compound & symmetry & case & theory & remark & result \\
\hline
LiGa & Fd-3m & neutral Ga-on-Li antisite, 32-atom cell & MS2 & - & DOS within ~0.4 eV of E$_F$ 0.206 states/eV per atom \\
hafnium cobalt germanide (Hf$_4$Co$_7$Ge$_6$) & Im-3m & - & PBEsol & - & DOS within ~0.4 eV of E$_F$ 0.441 states/eV per atom \\
ordered TiSi$_{0.75}$Ge$_{0.25}$ & Fmmm & neutral Ti vacancy (site 2 of 2), 32-atom cell & PBE & - & DOS within ~0.4 eV of E$_F$ 0.686 states/eV per atom \\
WMoS2Te2 & Pm & - & optB88-vdW & - & DOS within ~0.4 eV of E$_F$ 0.301 states/eV per atom \\
manganese iron palladium silicide (MnFePdSi) & F-43m & - & PBEsol & - & DOS within ~0.4 eV of E$_F$ 0.494 states/eV per atom; spin polarization near the Fermi level 40.67 %; highest spin moment of any atom 3.110 μ_B \\
yttrium titanium oxide (Y$_3$TiO$_6$) & P-62m & P on the O site (next to 2 Ti), 16.7% P & PBEsol & - & DOS within ~0.4 eV of E$_F$ 0.009 states/eV per atom; total spin moment m$_s$ of the cell 0.000 μ_B; highest spin moment of any atom 0.000 μ_B \\
alpha-Mg & - & - & LDA & - & DOS within ~0.4 eV of E$_F$ 0.394 states/eV per atom \\
Co-Cu-Ag compound Co$_2$CuAg & P-6m2 & - & PBE+rVV10L & - & DOS within ~0.4 eV of E$_F$ 1.025 states/eV per atom; spin polarization near the Fermi level -68.39 %; highest spin moment of any atom 1.786 μ_B \\
ordered Hf$_{0.25}$Zr$_{0.75}$N & Cmmm & Bi on the Hf site, 1 in 4 & PBEsol & - & DOS within ~0.4 eV of E$_F$ 0.317 states/eV per atom \\
ordered HfTi$_2$Ta$_{0.5}$Nb$_{0.5}$O$_8$ & Imm2 & - & PBE & doubtful & DOS within ~0.4 eV of E$_F$ 0.308 states/eV per atom; spin polarization near the Fermi level 54.86 % \\
TiTaNb2C4 & P4mm & W substituting for Nb (site 2 of 2), 1 in 8 & r²SCAN & - & DOS within ~0.4 eV of E$_F$ 0.326 states/eV per atom \\
titanium copper zinc silicide (Ti$_2$CuZnSi$_4$) & P-4m2 & - & optB88-vdW & - & DOS within ~0.4 eV of E$_F$ 0.245 states/eV per atom \\
hexagonal FeGe & P6/mmm & neutral Ge vacancy (site 2 of 2), 36-atom cell & PBE & - & DOS within ~0.4 eV of E$_F$ 0.762 states/eV per atom; spin polarization near the Fermi level -43.37 %; total spin moment m$_s$ of the cell 26.06 μ_B; highest spin moment of any atom 1.557 μ_B \\
Ge$_2$SiC & P3m1 & neutral Ge vacancy (next to 1 C), 32-atom cell & PBEsol & - & DOS within ~0.4 eV of E$_F$ 0.162 states/eV per atom \\
TaMoS$_2$Se$_2$ & P-6m2 & neutral S vacancy, 24-atom cell & r2SCAN+D3(BJ)-ATM & - & DOS within ~0.4 eV of E$_F$ 0.191 states/eV per atom \\
titanium selenide (TiSe) & P6$_3$/mmc & - & PBEsol & - & DOS within ~0.4 eV of E$_F$ 0.608 states/eV per atom \\